r2SCAN on r2SCAN+rVV10 geometries predicts that Al substituting for Hf at the 180° domain wall on (010) in ferroelectric orthorhombic (Pca2_1) HfO2 (tetragonal pattern kept, polar layers in register, +1% biaxial strain transverse to the polar axis, charge -1, defect at (0, 0, 0) (non-polar parent cell), 1 defect per 53 Å² of wall) (remark: not checked against measurements; uncorrected for its images' field, which can attract the wall) has a binding energy to the wall (positive if they attract) of 0.529 eV and a size of its energy difference between the two domains of 0.001 eV. HSE06 on r2SCAN+rVV10 geometries predicts that W substituting for Hf at the 180° domain wall on (100) in ferroelectric orthorhombic (Pca2_1) HfO2 (same tetragonal distortion in both domains, no polar-layer offset, q = +2, defect at nonpolar parent coordinates (0, 0, 0), 51 Å² of DW per defect) (remark: not checked against measurements; the fixed cell favours places midway through a step; uncorrected for its images' field, which can attract the wall) has a binding energy to the wall (positive if they attract) of 0.118 eV.